Calculated properties

formula  method  remark  migration barrier of the In_Cu–V_Cu complex in the [1-10] direction [eV]  E_m of the In interstitial/interstitialcy along [1-10] [eV]
In diffusion along the Σ9 (221)[1-10] symmetric tilt grain boundary in fcc Cu  RPBE  the same calculation in r2SCAN missed its lab check  0.76  0.44